crystal & case & functional & remark & mean nearest-neighbor distance of I [Å] & shortest nearest-neighbor distance of I [Å] & longest nearest-neighbor distance of I [Å] & displacement of I from the lattice site [Å] & mean nearest-neighbor distance of the replaced atom in the undoped host [Å] \\
\hline
crystalline InGaZnO$_{4}$ (R3m) at a substitutional I doping level of 1.4×10²¹/cm³ (O-site fraction 2.78%) & crystal with Ga and Zn in separate layers, periodic array of neutral dopants, site beside 1 Ga and 3 Zn, at the undoped r2SCAN lattice, site symmetry m & r²SCAN & not checked against measurements; the cell's shape limits the site symmetry & 2.553 & 2.537 & 2.597 & 0.36 & 1.988 \\